Computed values

Hf(C₃H₄O₃)(OH)₄²⁻ (aq), octahedral, singlet, ligand bound by 1 alcohol O and 1 carboxyl O; ligand, in any protonation state: L-lactate | B3LYP-D4/C-PCM with 12 explicit outer waters | mean d(Hf–O_alcohol) 2.081 Å | average bond distance between Hf and the carboxyl O of the ligand 2.235 Å | average Hf–O(hydroxide) bond length 2.097 Å | n_HB donated to outer-shell waters 2 | no. of H-bonds accepted from outer H₂O 10